DFT results

DFT (PBEsol) predicts that ordered Mg0.25Zn0.75O(11-20) surface [R3m] (6.4 Å film) has an ionization energy of 5.8 eV.

DFT (PBEsol) gives Ti2NbN3(100) surface [C2/m] (6.5 Å film) a work function of 2.9 eV.

DFT (PBEsol) predicts that AlInS3 [R3c] has a longitudinal speed of sound in a polycrystal of 5.854 km/s, a transverse speed of sound in a polycrystal of 3.097 km/s and an elastic Debye temperature of 384.5 K.

AM05 gives a neutral vacancy on the Nb sublattice (VNb) (site 1 of 2) in K3TaNb2O9 [P4mm] (30-atom cell) (remark: doubtful: the moment doesn't fit the electron count, so bands are partly filled on this k-mesh) a net spin moment of the cell of 4.875 μB and a largest spin moment on one atom of 0.716 μB.